Calculated properties

compound	symmetry	system	method	remark	result
GeCl₂(OH)⁺ + OH + 2e⁻ channel in electron ionization of gas-phase GeCl₂(OH)₂	-	-	ωB97M-V//ωB97X-D3(BJ)	not checked against measurements	thermochemical threshold at 0 K 12.45 eV
HfSiO4	I41/amd	N on O's site next to P on Si's site, charge -2, Cs symmetry, local vibrational mode: the 2nd highest of 3, in a phonon gap	PBEsol at r2SCAN's lattice	its lab check passed, but had no case like this	harmonic vibrational wavenumber 767 1/cm
amorphous multicomponent oxide with In, Ga and Zn cations in a mole ratio of 1:3:6	-	Ga atom (neighbours O at 1.80, 1.83, 1.84 and 1.90 Å; nearest metal Zn at 2.77 Å; 3.07 Å from the defect) at an O vacancy (charge +1; the missing O was bonded to 1 Ga and 3 Zn; nearest metals Zn at 2.1 Å, Zn at 2.2 Å, Zn at 2.5 Å, Ga at 2.5 Å and Ga at 3.1 Å)	HSE06 on r2SCAN geometries	not checked against measurements; a learned potential made the glass; this method's Ga and In couplings were 30 to 70% too small in two measured radicals; the isotropic part lacks core polarization; this form is never the stable one in HSE06	Ga-69 isotropic HFCC 34.6 MHz; ⁶⁹Ga principal HFCC (smallest in magnitude) 29.3 MHz; intermediate-magnitude principal value of the ⁶⁹Ga hyperfine tensor 30.4 MHz; largest-magnitude ⁶⁹Ga A-tensor principal component 43.9 MHz
amorphous Si₂N₂O with surface coverages of 1.7 nm⁻² for NH₂, 3.4 nm⁻² for OH and 3.4 nm⁻² for NH	-	reaction N-H* + HfCp(NMe2)3 → N-Hf(C5H5)(NMe2)2* + HNMe2 (HfCp(NMe2)3 = (cyclopentadienyl)tris(dimethylamido)hafnium), 1.18 nm² supercell, gas pressure 10 Pa	transition-state theory on HSE06-D3(BJ)//r2SCAN+rVV10	r2SCAN+rVV10 missed its lab check on sticking probabilities; a lower path may exist; its edge-sharing tetrahedra may be unusually reactive; one patch of a glass that a learned potential made; the slab has a lower form; with estimated vibrations	log10 of the forward rate constant from the adsorbed state (s⁻¹) at 250 °C 6.7
4H-SiC	-	Ti-vacancy pair (Ti_{Si}–V_{Si}), 4H polytype, charge -2, spin 1, on the hexagonal site of Si and the quasi-cubic site of Si, about Cs symmetry, nucleus: Si with 4 C at 1.84 to 1.90 Å, 3.7 Å from the atom with the most spin, mean of 2 alike	DD-PBE0 on HSE06 geometries	-	N↑ − N↓ in the atom's Voronoi cell 0.009 electrons
monoclinic ZrO₂	-	Ru hopping between interstitial positions, path: the lowest for long-range travel within one plane, charge +1	PBEsol	a rival form or path lies close; the supercell may bias an open shell's anisotropy; not checked against measurements	ΔP_min, lowest principal value of the transition-state elastic dipole tensor less the orientational average of the ground-state one (P > 0 for expansion) -6.0 eV; middle eigenvalue of ΔP = P_saddle − ⟨P_ground state⟩, with ⟨ ⟩ the average over orientations (positive for lattice expansion) 6.3 eV; maximum eigenvalue of the elastic dipole difference P_saddle − ⟨Pgs⟩, with ⟨ ⟩ the average over orientations (positive = expansive) 12.3 eV
gas-phase ion-pair formation e⁻ + RhCp(OH2) → Rh(OH2)⁺ + Cp⁻ + e⁻	-	-	r2SCAN-D4//ωB97X-D3(BJ)	not checked against measurements; a structure keeps a stray imaginary mode	thermochemical threshold at 0 K 8.21 eV
pristine TiN(100)	-	reaction SiMe2Cl2 → SiMe2Cl* + Cl* (SiMe2Cl2 = dichlorodimethylsilane), 1.16 nm² supercell, gas pressure 10 Pa	transition-state theory on optB88-vdW//r2SCAN+rVV10	r2SCAN+rVV10 missed its lab check on sticking probabilities; a lower path may exist; the product can fall back, so it assumes a further step that takes 1 s	log10 of the net turnover frequency in s⁻¹ at 150 °C, neglecting competing reactions 2.3; log10 of the net turnover frequency in s⁻¹ at 250 °C, neglecting competing reactions 1.1; log10 of the net turnover frequency in s⁻¹ at 350 °C, neglecting competing reactions -1.2; log10 of the net turnover frequency in s⁻¹ at 450 °C, neglecting competing reactions -2.8
reaction NH3* + O* → NH2* + OH* on Ni/Si-terminated NiSi(010) (axes b < a < c)	-	-	RPBE//rev-vdW-DF2	not checked against measurements	surface reaction energy ΔE, each adsorbate in its own cell 0.16 eV
gaseous Ge(SiH3)3⁻	-	singlet, anion of: tris(silyl)germanium	ωB97X-D3(BJ)	-	zero-point energy correction 2.021 eV
underdense amorphous InGaZnO₄ of density 5.53 g/cm³	-	O atom (of a hydroxyl; neighbours Zn at 2.03 Å (which has 4 O), Zn at 2.05 Å (4 O), In at 2.47 Å (6 O); H at 0.968 Å; 0.97 Å from the defect) at interstitial H (charge +1; as a hydroxyl; nearest metals Zn at 2.5 Å, Zn at 2.5 Å, In at 2.8 Å, Zn at 3.4 Å and In at 3.5 Å)	r²SCAN	not checked against measurements; a learned potential made the glass; without the cell's charged background, about 0.2 eV higher per unit of positive charge; with the core hole its sign may differ	O 1s XPS binding energy shift (initial-state approximation) referenced to the mean of all O sites in the defect-free film 0.98 eV; initial-state oxygen 1s core-electron binding energy minus that of the same atom without the defect 2.10 eV
aqueous [In(C2H3N)(H2O)5]³⁺	-	octahedral, singlet, ligand bound by 1 N; ligand, in any protonation state: acetonitrile	ωB97M-V/SMD//B3LYP-D4 with no outer waters	-	net atomic charge of indium from intrinsic atomic orbitals 1.73 e; intrinsic atomic orbital charge on the acetonitrile ligand 0.27 e; mean IAO fragment charge per aquo ligand 0.20 e; q_IAO(most positive H) 0.451 e
gas-phase dissociation ZnEt(NH2) → Zn(NH2) + C2H5	-	-	B2GP-PLYP-D3(BJ)//ωB97X-D3(BJ)	not checked against measurements	energy required to break the bond at T = 0 K 2.92 eV
bare W(110)	-	HfCl4 adsorbed on a full inhibitor layer of hexanethiol (bound by HexSH → C6H13S* + ½ H2; 6.1 per nm²), less one molecule per cell,, 1.48 nm² cell, gas at 10 Pa	transition-state theory on optB88-vdW//r2SCAN+rVV10	not checked against measurements; the reference layer relaxed to a lower form; with estimated vibrations	log10 of the equilibrium fractional coverage by the intact molecule at 250 °C, ignoring reactions -7.2
zincblende Ge₀.₅Si₀.₅	-	Pd-on-Si substitution (Pd_{Si}), ordered approximant, zero net defect charge	r²SCAN	rough, as its electronic state depends on the k-points	shortest Pd–Ge interatomic distance 2.40 Å; separation of palladium from its 2nd nearest neighbouring germanium atom 2.40 Å; Pd–Ge distance (3rd nearest Ge atom) 2.41 Å; 4th shortest Pd–Ge interatomic distance 2.43 Å
[CrF(H₂O)₅]²⁺(aq) ⇌ [CrF(OH)(H₂O)₄]⁺(aq) + H⁺(aq)	-	-	ωB97M-V/SMD//B3LYP-D4 with 12 explicit outer waters	this method missed its lab check; the method's mean absolute error on like measurements is 1.6 log units	pKa value at 25 °C 2.6; standard molar Gibbs energy of reaction at 25 °C 15.0 kJ mol⁻¹
film of SiO₂ on (110) Si₀.₇₅Ge₀.₂₅ fully strained to Si	-	model's 12 Ge atoms bonded to four Si in the Si0.75Ge0.25 in a stack	PBEsol on HSE06 geometries	atoms' shifts narrowly missed their lab check; one small model of the interface	mean initial-state Ge 2p BE shift vs. the mean line inside the Si₀.₇₅Ge₀.₂₅ -0.04 eV; lower end of the range of initial-state Ge 2p binding energy shifts from the average line inside the Si₀.₇₅Ge₀.₂₅ -0.16 eV; max. initial-state Ge 2p CLS (vs. Si₀.₇₅Ge₀.₂₅-interior average) 0.13 eV
β-Si₃N₄(0001) with 6.0 NH₂/nm² and 6.0 NH/nm²	-	band of the N-H stretch of weakly hydrogen-bonded NH bonded to two Si (9 modes per cell), cell area 1.5 nm²	PBEsol	such values missed their lab check in r2SCAN+rVV10	harmonic vibrational frequency (intensity-weighted average) 3162 1/cm
product complex for the gas-phase ligand-exchange reaction SnCl₄ + AlH(CH₃)₂ → SnHCl₃ + Al(CH₃)₂Cl	-	spin singlet	ωB97M-V//ωB97X-D3(BJ)	not checked against measurements	ΔH(298 K) relative to separated reactants -150.6 kJ mol⁻¹
AlN	-	N-N pair (Nᵢ–Nᵢ), charge +2, atom: N with 2 N at 1.28 to 1.37 Å and 1 Al at 1.87 Å, part of the defect	r2SCAN ΔSCF	such values missed their lab check	N 1s BE shift vs. pristine crystal 5.72 eV; initial-state component of the nitrogen 1s XPS chemical shift, referenced to the defect-free host 6.06 eV; screening contribution to the N 1s binding-energy shift with respect to the pristine crystal -0.34 eV
Ti(OMe)4 adsorbed on Si(100)-(2×1), with one Cl on each dimer atom	-	molecularly adsorbed at 0.85 per nm²	r2SCAN+rVV10	at best metastable, as a reacted form is lower in r2SCAN+rVV10	shortest non-bonded adsorbate Ti to surface Cl distance 3.87 Å; largest Ti-O bond length change upon adsorption 0.015 Å
perovskite CaTiO3 with 1 Sn for Ti in 8 formula units	-	stress-free, space group P1, pseudocubic axes a ≤ b ≤ c	PBEsol on r2SCAN+rVV10 geometries	this method missed its lab check	electronic dielectric constant along a 5.88; ε∞ along b 5.89; high-frequency relative permittivity parallel to the c axis 5.85
ZrCl4 adsorbed on fluorinated monoclinic HfO2(-111), with 18.3 F per nm²	-	coverage 0.76 per nm², intact	RPA@PBEsol//r2SCAN+rVV10	not checked against measurements; partly dissociated, with a bond stretched by over 18%; the surface is metastable, as it has a lower form	adsorption energy (negative if bound) -0.78 eV
atomic Si adlayer on Pt(111)	-	surface cell area 1.29 nm²	r2SCAN+rVV10//rev-vdW-DF2	the surface itself rearranges	integral formation energy per adsorbate at 11.7 nm⁻², SiH₄(g)/H₂(g) references -1.07 eV; integral formation energy per adsorbate at 14.8 nm⁻², SiH₄(g)/H₂(g) references -0.90 eV